Crystal	Symmetry	Case	Method	Remark	Substitution energy E_sub [eV]
indium monosulfide	-	substitutional Ge impurity at the In site (Ge(In)) in a sheet, substitution level 1/18	MACE-MPA-0 (machine-learned potential)	-	0.87
tetragonal SnAuSb2	No. 122	substitutional Si impurity at the Sn site (Si(Sn)), substitution level 1/8	r²SCAN+SOC	doubtful: it includes the strain energy of another functional's geometry	0.44